isolated Pd adatom at the A step of stepped Ni(111) (square microfacet) by transition-state theory on r2SCAN+rVV10 with RPBE's prefactor (remark: this method missed its lab check on barriers) → on-terrace surface-diffusion hopping rate per path at 25 °C 3.1e+10 s⁻¹, on-terrace surface-diffusion hopping rate per path at 100 °C 6.8e+10 s⁻¹